Calculated properties

1. Al<sub>5</sub>N<sub>4</sub>As [Cm], In substituting for Al (In<sub>Al</sub>) (next to 4 N), sublattice concentration 1/15: GGA-PBEsol electronic density of states near the Fermi level (within about 0.4 eV) 0.094 states/eV per atom
2. TiWPt<sub>2</sub>Si<sub>4</sub> [P4/mmm], Nb substituting for Ti (Nb<sub>Ti</sub>), sublattice concentration 1/4: HSE06 hybrid DFT electronic density of states near the Fermi level (within about 0.4 eV) 0.344 states/eV per atom
3. Hf7Nb13MoW7C21 [R3]: HSE12 electronic density of states near the Fermi level (within about 0.4 eV) 0.179 states/eV per atom
4. VNb<sub>2</sub>TaO<sub>8</sub> [P2/m]: HSE06 hybrid DFT (remark: doubtful: the cell isn't fully relaxed) electronic density of states near the Fermi level (within about 0.4 eV) 0.146 states/eV per atom, spin polarization around the Fermi energy 91.11 %, largest on-site spin moment 2.005 Bohr magnetons